With r2SCAN-D4//PBE0-D3(BJ), we obtain for the gas-phase reaction Rh(acac)(C4H6) → Rh(C4H6) + acac (C4H6: butadiene, acac: acetylacetonato) (remark: not checked against measurements) a ΔH$_{diss}$(298 K) of the bond of 442.8 kJ/mol.